When RhNaSe2 (P-3m1, #164) is calculated with DFT-PBEsol (remark: doubtful), the static k value is 17.2.
When zircon VScO4 (under an applied pressure of 6 GPa) is calculated with DFT (LDA), the static k value is 14.7.
When RhLi2O2F (P-3m1, #164) is calculated with DFT-r2SCAN, the static k value is 16.9.
We ran DFT-r2SCAN on SiO2 (P21/c, #14) and found that its static k value is 3.9. As measured, SiO2 (amorphous, fused quartz) has a static permittivity of 3.9 (at 1 MHz).